Within PBEsol, diffusion of the O vacancy along the (100) twin boundary in monoclinic ZrO2 (charge 0) (remark: the same calculation in r2SCAN missed its lab check; not relaxed in its magnetic state) is found to have an E<sub>segr</sub> vs the same defect in bulk ZrO<sub>2</sub> (<0 = bound) of 0.04 eV.